Simulation summary

Formula	Space group	Method	Film's extinction coefficient k at 365 nm	Film's refractive index n at 365 nm
monoclinic Y2RhSi2	C2/m	r²SCAN, with independent particles	2.14	2.64
1T-NbSe2	-	r²SCAN+rVV10, with independent particles	1.12	2.89